Calculated properties

Sc₂Pd₃Ga₅ (space group Cmc2₁, #36) by r2SCAN -> Sc 3d contribution to N(E_F) in states per eV per Sc atom 0.66, Pd 4d contribution to N(E_F) in states per eV per Pd atom 0.16, Ga 4s contribution to N(E_F) in states per eV per Ga atom 0.040, Ga 4p contribution to N(E_F) in states per eV per Ga atom 0.29